Computed values

Hg2CdTeSe2 [Cmc21], (100) surface by r2SCAN+rVV10 -> γ_surf 0.26 J m-2
Cs2PdAu2 [Cmcm], (010) surface by r2SCAN+rVV10 -> γ_surf 0.32 J m-2
Li4MgN6Zr3 [P3m1] by HSE06 -> calculated direct gap Eg^dir 1.21 eV, calculated band-gap energy (incl. SOC) 0.33 eV
NiO3Rh [R3c] by r²SCAN -> V/N 9.8 Å3/atom